Computed values

According to ωB97X-D3(BJ), the gas-phase protolysis Zn(C2H5)2 + N2H4 → Zn(NH2NH)(C2H5) + C2H6 has a bond length r(Zn–C) (reactant 1, reacting bond) of 1.96 Å, a MBO of the reacting Zn–C bond in reactant 1 of 0.97, an atomic charge of Zn in the first reactant from Hirshfeld population analysis of 0.48 e, a H–N interatomic distance for the bond undergoing reaction in the second reactant of 1.02 Å and a Mayer bond order in reactant 2 of the H–N bond involved in the reaction of 0.99.

According to PBE0-D3(BJ), gaseous [ZnMe(SMe)]2 has a R(Zn-C), central atom-ligand of 1.944 Å, a R(Zn-S), central atom-ligand of 2.349 Å, a q(Zn) of the central atom, IAO of 1.22 e, a net Bader charge on the Zn center of 0.87 e and a spacing between the two central atoms of 3.007 Å.

According to ωB97X-D3(BJ), gaseous ZnMe(NCO)⁺ (doublet, cation of: (isocyanato)(methyl)zinc) has a Zn–C interatomic distance (central atom to ligand) of 1.913 Å, a d(Zn–N) of 1.979 Å and a C-Zn-N bond angle of 180 degrees.

At the ωB97X-D3(BJ) level, gaseous ZnEt(OH)⁺ (doublet, cation of: ethyl(hydroxo)zinc) shows a Zn–C interatomic distance (central atom to ligand) of 2.125 Å, a d(Zn–O) of 1.751 Å and a C-Zn-O bond angle of 171 degrees.

At the ωB97X-D3(BJ) level, the transition structure for gas-phase silyl-group transfer between Zn(C$_2$H$_5$)$_2$ and Si$_2$H$_6$ to form Zn(C$_2$H$_5$)(SiH$_3$) and SiH$_3$CH$_2$CH$_3$ (singlet path) shows an interatomic distance R(Zn-C) of the cleaving bond of 2.13 Å, a MBO(Zn–C) for the breaking bond of 0.51, a length of the breaking Si–Si bond of 2.68 Å, a Mayer bond order for the silicon–silicon bond being cleaved of 0.45, a d(Zn–Si) of the forming bond of 2.46 Å and a Mayer bond index for the forming Zn-Si bond of 0.57.

According to ωB97X-D3(BJ), the activated complex through which Zn(C$_2$H$_5$)$_2$ and Si$_2$H$_6$ exchange ligands in the gas phase to form ZnH(C$_2$H$_5$) and CH$_3$CH$_2$SiH$_2$SiH$_3$ (singlet path) has an interatomic distance R(Zn-C) of the cleaving bond of 2.16 Å, a MBO(Zn–C) for the breaking bond of 0.47, an interatomic distance R(Si-H) of the cleaving bond of 1.67 Å, a MBO(Si–H) for the breaking bond of 0.50, a d(Zn–H) of the forming bond of 1.72 Å and a Mayer bond index for the forming Zn-H bond of 0.43.

According to PBE0-D3(BJ), gaseous ZnMe(SiCl3) has a R(Zn-C), central atom-ligand of 1.925 Å, a R(Zn-Si), central atom-ligand of 2.352 Å, a q(Zn) of the central atom, IAO of 1.08 e and a net Bader charge on the Zn center of 0.66 e.

According to PBE0-D3(BJ), gaseous ZnEt2(NHMe2) has a R(Zn-C), central atom-ligand of 1.966 Å, a R(Zn-N), central atom-ligand of 2.324 Å, a q(Zn) of the central atom, IAO of 1.21 e and a net Bader charge on the Zn center of 0.84 e.

At the ωB97X-D3(BJ) level, the gas-phase formation of Zn(SiH$_3$)(CH$_3$) and CH$_4$ from Zn(CH$_3$)$_2$ and SiH$_4$ by silylation shows a bond length r(Zn–C) (reactant 1, reacting bond) of 1.94 Å, a MBO of the reacting Zn–C bond in reactant 1 of 1.01, an atomic charge of Zn in the first reactant from Hirshfeld population analysis of 0.48 e, a H–Si interatomic distance for the bond undergoing reaction in the second reactant of 1.48 Å and a Mayer bond order in reactant 2 of the H–Si bond involved in the reaction of 0.96.

According to ωB97X-D3(BJ), the reactant complex of the gas-phase ligand exchange Zn(C2H5)2 + AlI3 → Zn(C2H5)I + Al(C2H5)I2 (singlet) has a Zn-C bond length (bond that breaks during the reaction) of 2.00 Å, a Mayer bond order for the zinc–carbon bond that undergoes cleavage in the reaction of 0.90, an Al-I bond length (bond that breaks during the reaction) of 2.47 Å, a Mayer bond order for the aluminum–iodine bond that undergoes cleavage in the reaction of 1.12, a Zn-I bond distance (bond that forms during the reaction) of 3.08 Å and a Mayer bond order of the Zn–I bond formed in the reaction of 0.16.

According to PBE0-D3(BJ), gaseous [ZnMe(NEtMe)]2 has a R(Zn-C), central atom-ligand of 1.949 Å, a R(Zn-N), central atom-ligand of 2.036 Å, a q(Zn) of the central atom, IAO of 1.28 e, a net Bader charge on the Zn center of 0.98 e and a spacing between the two central atoms of 2.884 Å.

At the ωB97X-D3(BJ) level, gaseous ZnEt(SMe)⁺ (doublet, cation of: ethyl(methanethiolato)zinc) shows a Zn–C interatomic distance (central atom to ligand) of 1.937 Å, a d(Zn–S) of 2.336 Å and a C-Zn-S bond angle of 179 degrees.